Relaxed structures from a DFT study of these cases:
- C on N's site with added H near the interface of Al2O3 on GaN(0001)
- C on N's site near the interface of Al2O3 on GaN(0001)

They can include metastable forms and reference structures, such as a clean host or a free molecule. Learned potentials proposed many of the starting structures, and made any amorphous part.

A periodic cell (Al52CGa75H5N74O79, charge +2), relaxed in r2SCAN:
286
Lattice="11.4785 0 0 -0.4415 11.47 0 -0.3313 -0.3754 23.6772" pbc="T T T"
N 7.857 5.497 0.043
N 0.791 10.086 0.042
N 8.734 2.461 0.111
N 2.522 4.005 0.068
N 10.947 4.788 0.118
N 6.535 0.174 0.228
N 0.331 1.688 0.185
N 4.746 6.264 0.172
N 6.96 8.555 0.154
N 3.901 9.363 0.187
N 1.68 7.063 0.254
N 10.039 7.835 0.301
N 9.15 10.893 0.286
Ga 5.153 1.484 0.66
Ga 2.154 2.195 0.682
Ga 7.347 3.74 0.664
Ga 4.306 4.466 0.735
Ga 2.54 10.627 0.732
Ga 8.294 0.736 0.841
Ga 10.47 3.012 0.755
Ga 1.22 5.242 0.785
Ga 9.571 6.006 0.794
Ga 6.552 6.752 0.764
Ga 3.477 7.573 0.809
Ga 0.337 8.358 0.829
Ga 5.664 9.83 0.814
Ga 10.962 11.338 0.788
Ga 8.679 9.089 0.88
N 5.183 1.439 2.66
N 2.11 2.198 2.662
N 10.501 2.973 2.714
N 7.395 3.728 2.674
N 4.308 4.484 2.703
N 1.229 5.261 2.739
N 6.533 6.786 2.728
N 2.536 10.619 2.705
N 10.952 11.375 2.738
N 8.284 0.694 2.774
N 9.613 6.016 2.752
N 3.437 7.559 2.756
N 0.352 8.329 2.774
N 8.721 9.093 2.809
N 5.646 9.856 2.756
Ga 3.431 0.932 3.329
Ga 0.353 1.699 3.345
Ga 5.642 3.21 3.321
Ga 2.553 3.967 3.34
Ga 4.769 6.263 3.338
Ga 6.507 0.184 3.358
Ga 8.728 2.484 3.361
Ga 10.941 4.747 3.372
Ga 7.843 5.495 3.351
Ga 1.673 7.039 3.382
Ga 10.054 7.803 3.382
Ga 6.953 8.568 3.392
Ga 3.869 9.357 3.356
Ga 0.793 10.113 3.394
Ga 9.177 10.887 3.387
N 6.516 0.179 5.311
N 3.423 0.926 5.295
N 0.345 1.696 5.308
N 8.742 2.469 5.322
N 5.647 3.217 5.288
N 2.55 3.968 5.302
N 10.942 4.748 5.332
N 7.856 5.512 5.308
N 4.772 6.275 5.295
N 1.667 7.036 5.35
N 10.059 7.81 5.345
N 6.959 8.586 5.339
N 3.863 9.354 5.313
N 9.179 10.884 5.34
N 0.775 10.102 5.35
Ga 5.182 1.444 5.938
Ga 7.407 3.736 5.945
Ga 4.318 4.491 5.914
Ga 6.538 6.793 5.935
Ga 3.452 7.559 5.911
Ga 5.628 9.871 5.95
Ga 11.379 -0.074 5.98
Ga 8.282 0.685 5.955
Ga 2.102 2.19 5.959
Ga 10.506 2.966 5.973
Ga 1.23 5.237 5.952
Ga 9.613 6.022 5.96
Ga 0.345 8.313 5.955
Ga 8.731 9.1 5.961
Ga 2.54 10.623 5.965
N -0.107 -0.05 7.939
N 8.285 0.675 7.91
N 5.173 1.443 7.886
N 2.097 2.158 7.924
N 10.515 2.969 7.936
N 7.418 3.735 7.897
N 4.323 4.499 7.867
N 1.241 5.18 7.911
N 9.62 6.025 7.917
N 6.585 6.811 7.884
N 3.515 7.554 7.851
N 0.175 8.467 7.924
N 8.712 9.12 7.914
N 5.613 9.885 7.898
N 2.522 10.61 7.919
Ga 8.74 2.452 8.544
Ga 5.646 3.219 8.504
Ga 2.599 3.897 8.546
Ga 4.854 6.271 8.487
Ga 6.948 8.626 8.521
Ga 3.858 9.354 8.548
Ga 6.51 0.201 8.553
Ga 3.435 0.909 8.583
Ga 0.335 1.693 8.636
Ga 10.914 4.753 8.596
Ga 7.861 5.51 8.565
Ga 9.935 7.802 8.604
Ga 0.766 10.197 8.632
Ga 9.177 10.893 8.585
Ga 2.036 6.723 8.662
H 0.676 7.958 8.657
N 5.629 3.253 10.425
N 4.801 6.318 10.41
N 6.494 0.26 10.496
N 3.401 0.917 10.532
N 8.736 2.442 10.478
N 2.603 3.951 10.504
N 7.815 5.528 10.523
N 10.052 7.751 10.545
N 6.985 8.671 10.45
N 3.88 9.397 10.476
N 9.222 10.883 10.531
N 0.341 1.631 10.627
N 10.855 4.717 10.559
C 1.725 7.01 10.551
N 0.795 10.025 10.579
Ga 1.193 5.198 11.046
Ga 7.388 3.716 11.059
Ga 4.372 4.558 11.084
Ga 6.522 6.877 11.102
Ga 3.499 7.627 11.129
Ga 8.756 9.126 11.131
Ga 5.639 9.947 11.084
Ga 8.27 0.678 11.193
Ga 5.141 1.524 11.176
Ga 2.118 2.195 11.222
Ga 10.459 2.916 11.171
Ga 2.539 10.609 11.226
Ga 9.532 6.011 11.308
Ga 0.329 8.233 11.292
Ga -0.524 11.282 11.339
H 8.328 0.573 12.722
O 4.773 1.943 12.939
O 7.315 3.351 12.868
O 4.789 4.787 12.911
O 1.085 4.988 12.862
O 6.619 7.398 12.851
O 3.956 7.539 12.899
O 9.087 8.964 12.937
O 5.349 10.032 12.889
O 1.829 2.419 13.043
O 10.387 2.986 13.094
O 9.055 6.124 13.148
O -0.241 10.71 13.107
O 2.557 10.813 13.09
O 0.21 7.839 13.175
Al 8.169 7.67 13.705
Al 5.604 3.304 13.756
Al 0.505 3.562 13.819
Al 5.333 8.419 13.834
Al 8.713 2.904 13.912
Al 4.067 6.089 13.916
Al 0.846 6.363 13.95
Al 4.159 10.923 13.962
Al 10.58 9.198 14.113
Al 1.143 11.121 14.34
Al 2.862 2.377 14.513
O 8.662 1.322 14.749
O 2.458 6.201 14.73
O -0.271 5.225 14.856
Al 9.363 5.731 14.943
O 6.978 8.636 14.867
O 5.552 0.497 15.014
O 4.134 3.58 14.986
O 4.278 9.446 14.985
O 5.1 6.867 15.083
O 9.639 7.631 15.109
O 3.077 0.71 15.192
O 0.44 0.765 15.217
O 6.675 2.983 15.217
O 8.977 4.024 15.195
O 0.705 9.587 15.232
O 9.447 10.259 15.232
Al 10.161 0.517 15.392
O 1.391 3.123 15.351
Al 7.041 1.18 15.604
O 7.547 5.96 15.667
Al 7.965 9.658 15.961
Al 6.512 7.332 16.151
Al 7.457 4.236 16.291
Al 4.52 0.853 16.51
Al 2.468 6.526 16.474
O 7.258 11.109 16.577
Al 0.644 2.013 16.655
Al 4.326 3.967 16.718
Al -0.109 5.14 16.66
Al 4.099 9.188 16.675
O 10.33 1.529 16.826
O 0.761 6.64 16.804
O 2.641 8.232 16.841
Al 0.967 8.993 16.882
O 9.758 5.84 16.974
Al 9.603 7.62 17.046
O 7.962 8.287 17.1
O 6.158 1.466 17.215
O 3.804 2.369 17.271
O 5.907 4.533 17.353
O 3.197 5.215 17.398
O 5.343 8.075 17.366
O 10.744 8.912 17.44
O 0.096 3.632 17.517
O 3.995 10.776 17.477
O 8.496 3.843 17.778
Al 9.513 2.463 18.043
Al 7.132 0.376 18.095
O 1.522 1.413 18.138
O 1.542 9.828 18.46
Al 9.055 5.372 18.711
O 8.486 1.187 18.772
Al 3.276 2.313 18.958
O 9.681 7.221 19.017
Al 5.068 7.684 19.073
Al 10.274 9.332 19.116
Al 1.539 -0.035 19.191
Al 5.879 4.639 19.181
O 5.907 10.8 19.27
O -0.629 11.044 19.296
Al 0.312 3.485 19.383
O 2.143 3.682 19.386
Al 2.914 5.333 19.372
O 4.635 6.013 19.411
O 1.645 6.647 19.435
O 3.743 8.818 19.445
O 8.686 10.134 19.382
Al 4.096 10.657 19.377
O 10.554 2.221 19.484
O 10.693 4.967 19.477
O 3.391 0.599 19.608
Al 9.867 0.517 19.689
O 4.806 3.267 19.66
O 7.517 5.213 19.706
Al 1.934 8.449 19.652
Al -0.215 6.68 19.839
O 6.497 8.096 19.948
Al 7.114 9.689 19.873
O 0.099 8.515 20.091
O 1.577 -0.291 21.136
O 6.722 2.076 21.349
O 0.524 3.617 21.315
O 3.028 5.158 21.306
O 3.977 10.624 21.338
O 9.33 0.643 21.422
Al 5.23 2.937 21.529
O 5.793 4.768 21.54
O 2.03 8.636 21.478
O 3.405 2.287 21.557
O 8.948 3.86 21.581
Al 7.589 5.133 21.636
O 10.782 6.328 21.578
O 7.235 9.762 21.646
Al 3.159 0.457 21.664
O 8.015 6.918 21.736
Al 2.23 3.646 21.838
O 4.827 7.64 21.751
O 10.021 9.267 21.76
Al 0.469 9.587 21.762
Al 8.339 2.137 21.893
Al 10.597 4.522 21.9
Al 6.627 8.07 21.884
Al 4.471 5.897 21.981
Al 3.658 9 22
Al 9.619 7.533 22.147
Al 8.759 10.484 22.138
H -0.025 1.292 22.841
H 6.238 -0.229 22.883
H 1.345 6.719 22.91
N 3.087 0.51 23.65
N 5.258 2.862 23.651

A periodic cell (Al52CGa75H5N74O79, charge +2), relaxed in r2SCAN:
286
Lattice="11.4785 0 0 -0.4415 11.47 0 -0.3313 -0.3754 23.6772" pbc="T T T"
N 7.858 5.501 0.043
N 0.793 10.089 0.038
N 8.737 2.464 0.11
N 2.523 4.009 0.07
N 10.949 4.79 0.116
N 6.537 0.176 0.228
N 0.333 1.691 0.186
N 4.746 6.267 0.171
N 6.962 8.556 0.153
N 3.903 9.367 0.185
N 1.683 7.065 0.25
N 10.041 7.836 0.297
N 9.152 10.894 0.283
Ga 5.154 1.488 0.659
Ga 2.156 2.199 0.685
Ga 7.349 3.743 0.663
Ga 4.305 4.472 0.74
Ga 2.541 10.63 0.732
Ga 8.297 0.738 0.84
Ga 10.473 3.015 0.756
Ga 1.22 5.246 0.786
Ga 9.574 6.009 0.794
Ga 6.552 6.755 0.764
Ga 3.479 7.578 0.809
Ga 0.34 8.361 0.825
Ga 5.666 9.832 0.814
Ga 10.964 11.339 0.786
Ga 8.682 9.09 0.878
N 5.187 1.443 2.659
N 2.115 2.203 2.665
N 10.507 2.974 2.716
N 7.399 3.731 2.672
N 4.308 4.491 2.71
N 1.231 5.265 2.737
N 6.534 6.788 2.73
N 2.542 10.622 2.706
N 10.959 11.374 2.736
N 8.292 0.694 2.772
N 9.618 6.017 2.753
N 3.44 7.564 2.753
N 0.36 8.329 2.767
N 8.73 9.092 2.807
N 5.653 9.857 2.757
Ga 3.436 0.936 3.33
Ga 0.359 1.696 3.348
Ga 5.645 3.215 3.322
Ga 4.768 6.272 3.349
Ga 6.513 0.187 3.356
Ga 8.733 2.486 3.359
Ga 2.551 3.974 3.35
Ga 10.948 4.749 3.379
Ga 7.848 5.498 3.351
Ga 1.678 7.042 3.388
Ga 10.067 7.803 3.386
Ga 6.964 8.569 3.395
Ga 3.874 9.357 3.362
Ga 0.8 10.109 3.397
Ga 9.186 10.885 3.389
N 6.525 0.185 5.307
N 3.428 0.936 5.293
N 0.354 1.689 5.31
N 8.746 2.47 5.318
N 5.649 3.225 5.286
N 2.545 3.981 5.314
N 10.951 4.747 5.338
N 7.858 5.516 5.306
N 4.768 6.29 5.307
N 1.674 7.038 5.343
N 10.077 7.807 5.343
N 6.978 8.588 5.339
N 3.875 9.357 5.318
N 0.789 10.097 5.348
N 9.193 10.881 5.34
Ga 5.189 1.45 5.938
Ga 7.411 3.739 5.944
Ga 4.318 4.5 5.919
Ga 6.54 6.798 5.941
Ga 3.44 7.569 5.947
Ga 5.645 9.874 5.944
Ga -0.082 -0.085 5.99
Ga 8.295 0.683 5.952
Ga 2.106 2.2 5.967
Ga 10.513 2.959 5.97
Ga 1.23 5.259 5.988
Ga 9.617 6.025 5.962
Ga 0.357 8.314 6.004
Ga 8.755 9.094 5.971
Ga 2.548 10.632 5.965
N -0.06 -0.105 7.945
N 8.309 0.663 7.903
N 5.184 1.448 7.883
N 2.104 2.192 7.927
N 10.528 2.938 7.929
N 7.425 3.736 7.893
N 4.322 4.509 7.863
N 9.619 6.019 7.911
N 6.565 6.813 7.883
N 3.454 7.573 7.898
N 8.787 9.085 7.921
N 5.656 9.884 7.888
N 2.54 10.627 7.912
N 1.228 5.248 7.961
N 0.383 8.285 7.971
Ga 6.528 0.205 8.544
Ga 8.747 2.444 8.538
Ga 5.646 3.23 8.498
Ga 2.586 3.964 8.543
Ga 4.799 6.292 8.477
Ga 6.998 8.614 8.514
Ga 3.889 9.377 8.515
Ga 3.435 0.926 8.58
Ga 0.36 1.66 8.633
Ga 10.905 4.732 8.567
Ga 7.859 5.521 8.559
Ga 1.729 7.024 8.61
Ga 10.083 7.778 8.601
Ga 0.806 10.074 8.625
Ga 9.209 10.875 8.581
N 5.631 3.264 10.417
N 4.831 6.319 10.395
N 6.996 8.676 10.441
N 3.903 9.45 10.446
N 6.509 0.275 10.483
N 3.408 0.927 10.528
N 8.733 2.441 10.469
N 2.606 3.956 10.5
N 10.824 4.705 10.531
N 7.827 5.527 10.514
N 10.055 7.754 10.549
N 9.23 10.887 10.524
N 0.349 1.638 10.624
N 0.801 10.04 10.582
C 1.717 7.027 10.669
Ga 1.15 5.118 10.983
Ga 3.641 7.682 11.041
Ga 7.39 3.72 11.051
Ga 4.375 4.566 11.074
Ga 6.551 6.873 11.087
Ga 8.768 9.124 11.115
Ga 5.671 9.967 11.069
Ga 8.283 0.678 11.184
Ga 5.151 1.532 11.163
Ga 2.129 2.199 11.22
Ga 10.452 2.904 11.161
Ga 2.54 10.625 11.219
Ga -0.071 -0.18 11.325
Ga 9.535 6.017 11.3
Ga 0.296 8.278 11.301
H 2.082 6.757 11.677
H 8.335 0.578 12.714
O 1.046 5.009 12.828
O 6.626 7.402 12.838
O 4.791 1.938 12.926
O 7.312 3.362 12.862
O 4.779 4.791 12.903
O 3.955 7.547 12.856
O 9.092 8.976 12.93
O 5.36 10.031 12.873
O 1.828 2.444 13.043
O 10.377 2.987 13.083
O 9.052 6.128 13.142
O -0.237 10.72 13.1
O 2.564 10.833 13.086
O 0.202 7.857 13.195
Al 5.597 3.306 13.747
Al 8.175 7.681 13.693
Al 0.489 3.578 13.807
Al 5.338 8.418 13.816
Al 8.706 2.905 13.902
Al 4.059 6.103 13.893
Al 4.172 10.92 13.94
Al 0.813 6.365 13.954
Al 10.581 9.216 14.106
Al 1.142 11.145 14.332
Al 2.836 2.399 14.528
O 8.65 1.323 14.743
O 2.445 6.21 14.704
O -0.292 5.213 14.841
Al 9.343 5.73 14.937
O 6.977 8.638 14.858
O 5.536 0.496 15.009
O 4.124 3.585 14.98
O 4.275 9.444 14.965
O 5.093 6.877 15.059
O 9.631 7.628 15.106
O 3.05 0.735 15.202
O 0.423 0.788 15.197
O 6.662 2.983 15.212
O 8.968 4.019 15.192
O 0.706 9.621 15.235
O 9.445 10.261 15.231
Al 10.148 0.52 15.383
O 1.366 3.145 15.354
Al 7.027 1.181 15.597
O 7.535 5.955 15.663
Al 7.961 9.658 15.957
Al 6.507 7.333 16.137
Al 7.449 4.231 16.29
Al 4.503 0.855 16.501
Al 2.454 6.523 16.457
Al -0.127 5.115 16.646
O 7.249 11.109 16.569
Al 0.627 2.008 16.65
Al 4.325 3.972 16.711
Al 4.089 9.185 16.657
O 10.318 1.508 16.831
O 0.754 6.598 16.793
O 2.621 8.234 16.827
Al 0.971 9.041 16.881
O 9.748 5.836 16.969
Al 9.605 7.618 17.036
O 7.962 8.286 17.094
O 6.146 1.463 17.209
O 3.798 2.377 17.267
O 5.903 4.533 17.351
O 3.201 5.224 17.387
O 5.333 8.072 17.351
O 10.753 8.908 17.436
O 0.058 3.612 17.518
O 3.982 10.772 17.463
O 8.489 3.839 17.777
Al 9.515 2.463 18.041
Al 7.126 0.378 18.087
O 1.512 1.414 18.131
O 1.545 9.842 18.463
Al 9.051 5.371 18.705
O 8.478 1.189 18.771
Al 3.275 2.32 18.955
O 9.682 7.224 19.011
Al 5.064 7.685 19.061
Al 10.269 9.327 19.112
Al 1.531 -0.025 19.194
Al 5.877 4.642 19.177
O 5.899 10.8 19.26
O -0.634 11.04 19.296
Al 0.306 3.481 19.383
O 2.137 3.688 19.371
Al 2.91 5.337 19.362
O 4.632 6.016 19.407
O 1.643 6.65 19.43
O 3.739 8.818 19.436
O 8.68 10.132 19.375
Al 4.087 10.658 19.364
O 10.548 2.216 19.491
O 10.689 4.966 19.477
O 3.387 0.605 19.603
Al 1.932 8.452 19.648
Al 9.859 0.514 19.685
O 4.804 3.27 19.66
O 7.514 5.215 19.703
Al -0.215 6.68 19.832
O 6.49 8.098 19.941
Al 7.107 9.692 19.867
O 0.099 8.517 20.087
O 1.574 -0.284 21.135
O 0.525 3.618 21.314
O 3.026 5.159 21.302
O 3.973 10.627 21.331
O 9.324 0.641 21.42
O 6.719 2.08 21.354
Al 5.227 2.942 21.526
O 5.792 4.771 21.539
O 2.029 8.641 21.474
O 3.403 2.291 21.556
O 8.946 3.863 21.581
Al 7.588 5.135 21.632
O 10.782 6.33 21.573
O 7.231 9.763 21.642
Al 3.158 0.461 21.661
O 8.013 6.921 21.732
Al 2.229 3.651 21.841
O 4.825 7.643 21.75
O 10.02 9.268 21.757
Al 0.467 9.59 21.757
Al 8.339 2.138 21.891
Al 10.597 4.525 21.896
Al 6.624 8.072 21.879
Al 4.468 5.9 21.977
Al 3.657 9.004 21.997
Al 9.619 7.533 22.143
Al 8.757 10.484 22.135
H -0.021 1.295 22.841
H 6.239 -0.227 22.883
H 1.348 6.72 22.906
N 3.088 0.513 23.65
N 5.257 2.867 23.654

A periodic cell (Al52CGa75H5N74O79, charge +3, net moment 1 μB), relaxed in r2SCAN:
286
Lattice="11.4785 0 0 -0.4415 11.47 0 -0.3313 -0.3754 23.6772" pbc="T T T"
N 7.856 5.498 0.043
N 0.792 10.088 0.043
N 8.73 2.464 0.108
N 2.525 4.006 0.052
N 10.944 4.787 0.098
N 6.962 8.552 0.15
N 6.535 0.175 0.218
N 0.329 1.687 0.179
N 4.751 6.261 0.162
N 1.681 7.063 0.244
N 3.904 9.365 0.182
N 10.041 7.836 0.301
N 9.149 10.896 0.286
Ga 5.153 1.484 0.654
Ga 2.153 2.199 0.667
Ga 10.469 3.017 0.741
Ga 7.345 3.744 0.665
Ga 4.298 4.473 0.728
Ga 2.54 10.627 0.728
Ga 8.291 0.74 0.834
Ga 1.215 5.241 0.764
Ga 9.573 6.006 0.783
Ga 6.55 6.754 0.762
Ga 3.48 7.573 0.793
Ga 0.339 8.36 0.823
Ga 5.668 9.832 0.804
Ga 10.963 11.339 0.785
Ga 8.678 9.09 0.871
N 2.114 2.204 2.645
N 5.191 1.442 2.652
N 10.5 2.976 2.701
N 7.398 3.73 2.672
N 4.31 4.486 2.696
N 1.229 5.256 2.717
N 9.615 6.011 2.739
N 6.537 6.786 2.726
N 3.446 7.555 2.735
N 5.661 9.856 2.746
N 2.544 10.62 2.708
N 10.957 11.374 2.743
N 8.285 0.697 2.766
N 0.36 8.329 2.772
N 8.724 9.089 2.797
Ga 3.439 0.944 3.308
Ga 0.359 1.71 3.324
Ga 5.647 3.212 3.322
Ga 2.553 3.969 3.337
Ga 4.774 6.263 3.341
Ga 3.888 9.347 3.335
Ga 6.511 0.184 3.356
Ga 8.733 2.484 3.359
Ga 10.946 4.746 3.368
Ga 7.849 5.495 3.353
Ga 1.687 7.028 3.359
Ga 10.056 7.795 3.362
Ga 6.964 8.565 3.395
Ga 0.802 10.11 3.391
Ga 9.171 10.882 3.368
N 6.519 0.18 5.308
N 3.437 0.956 5.27
N 0.355 1.719 5.284
N 8.746 2.467 5.318
N 5.651 3.225 5.285
N 2.55 3.975 5.297
N 10.944 4.75 5.323
N 7.857 5.512 5.307
N 4.773 6.281 5.294
N 1.687 7.02 5.308
N 10.055 7.795 5.316
N 6.981 8.581 5.341
N 3.897 9.343 5.286
N 9.166 10.874 5.318
N 0.792 10.107 5.384
Ga 11.345 -0.032 5.898
Ga 5.195 1.456 5.941
Ga 7.411 3.737 5.948
Ga 4.317 4.5 5.92
Ga 6.536 6.791 5.947
Ga 3.449 7.562 5.925
Ga 0.342 8.257 5.903
Ga 2.619 10.646 5.882
Ga 8.283 0.684 5.956
Ga 2.109 2.205 5.964
Ga 10.508 2.973 5.974
Ga 1.23 5.242 5.967
Ga 9.612 6.017 5.968
Ga 8.754 9.086 5.97
Ga 5.654 9.866 5.951
N -0.103 -0.056 7.881
N 8.306 0.657 7.907
N 5.182 1.446 7.886
N 2.103 2.191 7.928
N 10.526 2.943 7.933
N 7.425 3.734 7.895
N 4.315 4.51 7.864
N 1.219 5.241 7.919
N 9.623 6.022 7.921
N 6.556 6.808 7.891
N 3.451 7.576 7.861
N 0.361 8.288 7.892
N 8.795 9.079 7.924
N 5.654 9.874 7.897
N 2.593 10.64 7.861
Ga 0.797 10.12 7.995
Ga 8.746 2.442 8.543
Ga 5.643 3.233 8.5
Ga 2.572 3.979 8.545
Ga 4.78 6.298 8.488
Ga 7.001 8.606 8.52
Ga 3.893 9.347 8.537
Ga 6.525 0.199 8.552
Ga 3.436 0.939 8.59
Ga 0.36 1.676 8.64
Ga 10.915 4.735 8.584
Ga 7.855 5.519 8.565
Ga 1.718 7.022 8.568
Ga 10.09 7.777 8.614
Ga 9.198 10.867 8.584
H 0.913 9.617 9.904
N 5.626 3.258 10.418
N 4.791 6.328 10.411
N 7.023 8.662 10.448
N 6.509 0.256 10.491
N 3.4 0.917 10.537
N 8.737 2.43 10.474
N 2.591 3.974 10.509
N 7.81 5.522 10.521
N 3.903 9.412 10.47
N 9.253 10.866 10.525
N 0.353 1.603 10.63
N 10.844 4.694 10.552
C 1.731 7.011 10.552
N 10.108 7.721 10.574
N 0.842 9.921 10.873
Ga 1.163 5.187 11.043
Ga 7.388 3.706 11.057
Ga 4.372 4.564 11.081
Ga 6.525 6.873 11.1
Ga 3.511 7.645 11.12
Ga 8.794 9.104 11.132
Ga 5.676 9.936 11.075
Ga 8.288 0.663 11.188
Ga 5.16 1.524 11.169
Ga 2.123 2.203 11.236
Ga 10.461 2.893 11.169
Ga 9.524 5.981 11.311
Ga 2.62 10.622 11.291
Ga -0.526 11.278 11.379
Ga 0.311 8.127 11.492
H 8.352 0.554 12.717
O 6.64 7.4 12.847
O 4.8 1.932 12.925
O 7.316 3.347 12.866
O 4.797 4.781 12.905
O 1.063 5.006 12.868
O 3.963 7.536 12.895
O 9.127 8.965 12.944
O 5.375 10.014 12.881
O 1.824 2.432 13.057
O 10.377 2.974 13.089
O 2.593 10.841 13.138
O 9.063 6.122 13.153
O -0.236 10.736 13.152
O 0.218 7.82 13.32
Al 8.19 7.677 13.709
Al 5.601 3.297 13.752
Al 0.48 3.568 13.824
Al 5.354 8.399 13.834
Al 8.706 2.896 13.913
Al 4.081 6.08 13.912
Al 0.855 6.326 14.035
Al 4.208 10.896 13.959
Al 10.584 9.226 14.172
Al 1.151 11.164 14.382
Al 2.828 2.405 14.551
O 2.489 6.171 14.744
O 8.645 1.316 14.754
O -0.294 5.182 14.862
O 6.991 8.632 14.871
O 5.526 0.503 15.022
O 4.126 3.586 14.987
Al 9.35 5.721 14.951
O 4.305 9.431 14.987
O 5.118 6.86 15.074
O 9.626 7.626 15.129
O 0.417 0.795 15.237
O 3.03 0.753 15.246
O 6.661 2.982 15.219
O 8.964 4.012 15.201
O 0.709 9.633 15.268
O 9.443 10.265 15.268
Al 10.143 0.529 15.411
O 1.363 3.149 15.368
Al 7.022 1.182 15.61
O 7.552 5.954 15.685
Al 7.955 9.658 15.98
Al 6.518 7.327 16.156
Al 7.448 4.229 16.296
Al 4.491 0.859 16.514
Al 2.481 6.524 16.483
O 7.235 11.108 16.582
Al 0.625 2.021 16.674
Al 4.323 3.97 16.72
Al -0.111 5.12 16.662
O 0.765 6.62 16.741
Al 4.101 9.186 16.677
O 10.308 1.536 16.848
O 2.637 8.233 16.849
Al 0.976 9.018 16.899
O 9.766 5.831 16.994
Al 9.599 7.612 17.052
O 7.959 8.287 17.118
O 6.138 1.47 17.219
O 3.791 2.381 17.28
O 5.9 4.537 17.354
O 3.197 5.215 17.418
O 5.338 8.066 17.367
O 0.096 3.634 17.545
O 10.756 8.891 17.452
O 3.984 10.774 17.476
O 8.481 3.843 17.789
Al 7.108 0.377 18.098
Al 9.482 2.457 18.065
O 1.509 1.428 18.164
O 1.545 9.837 18.476
Al 9.05 5.368 18.72
O 8.46 1.18 18.791
Al 3.265 2.315 18.963
O 9.678 7.215 19.032
Al 5.066 7.681 19.075
Al 10.271 9.327 19.12
Al 1.53 -0.029 19.204
Al 5.874 4.641 19.177
O 5.895 10.792 19.27
O -0.635 11.041 19.298
Al 0.304 3.466 19.395
O 2.14 3.683 19.415
Al 2.906 5.336 19.371
O 4.631 6.014 19.427
O 1.631 6.647 19.42
O 8.684 10.131 19.389
Al 4.085 10.654 19.373
O 10.531 2.215 19.498
O 10.676 4.953 19.522
O 3.74 8.812 19.454
O 3.386 0.601 19.613
Al 9.855 0.507 19.691
O 4.807 3.266 19.663
O 7.508 5.217 19.709
Al 1.93 8.448 19.656
Al -0.22 6.679 19.848
O 6.497 8.093 19.948
Al 7.108 9.688 19.87
O 0.096 8.517 20.1
O 1.572 -0.288 21.143
O 0.515 3.593 21.323
O 3.017 5.17 21.307
O 3.975 10.626 21.338
O 9.323 0.641 21.427
O 6.706 2.059 21.367
Al 5.221 2.939 21.513
O 5.79 4.761 21.545
O 2.027 8.633 21.482
O 3.408 2.287 21.561
O 8.932 3.857 21.579
Al 7.582 5.134 21.627
O 10.79 6.335 21.589
O 7.23 9.761 21.647
Al 3.16 0.457 21.656
O 8.015 6.916 21.739
Al 2.227 3.646 21.813
O 4.829 7.642 21.754
O 10.019 9.269 21.768
Al 0.466 9.586 21.758
Al 8.334 2.134 21.886
Al 10.588 4.523 21.864
Al 6.627 8.068 21.875
Al 4.47 5.899 21.963
Al 3.659 9 21.989
Al 9.619 7.534 22.144
Al 8.754 10.483 22.134
H -0.029 1.288 22.834
H 6.235 -0.224 22.873
H 1.342 6.723 22.9
N 3.089 0.509 23.649
N 5.26 2.862 23.652
